First-principles data

formula & case & method & remark & result \\
\hline
added Al atom in a-SiCN:H (H content 21 at.%) & defect charge 0, ensemble average over cells & r²SCAN+rVV10 on r²SCAN geometries & not checked against measurements; the glass is a bond-switching model; the guest binds to a flaw of the glass in some cells & diffusion barrier for 10 Å of travel starting at the global-minimum site 4.55 eV \\
initially clean a-InGaZnO4 carrying 12.0 HCl per square nanometre & recoil ejection of Ga(OH2) from the surface, single trajectory, 20.41 eV kick to the whole Ga(OH2) group along the outward normal (4 Ga-O surface bonds, Ga 6.90 Å below the topmost atom), 1.16 nm² cell at 0 K, fragment taken as the kicked atoms with the ligands they carried, less any lost on the way & r²SCAN molecular dynamics & may be off, as the trajectory didn't conserve energy well; a learned potential made the glass & rise of the departing fragment at 78.57 fs 3.53 angstrom; rise of the departing fragment at 95.56 fs 4.01 angstrom; rise of the departing fragment at 122.76 fs 4.50 angstrom; rise of the departing fragment at 147.21 fs 5.01 angstrom; rise of the departing fragment at 165.12 fs 5.53 angstrom; rise of the departing fragment at 180.3 fs 6.00 angstrom \\